Simulation summary

## Cr impurity at the Σ5 (310)[001] symmetric tilt grain boundary in face-centered cubic Rh, one solute atom per 0.91 nm²
DFT (r2SCAN) results
remark: not checked against measurements
solute segregation energy at the fracture surface, lowest-energy site of both surfaces, relative to a substitutional site in bulk Rh (negative means attraction to the surface): -0.26 eV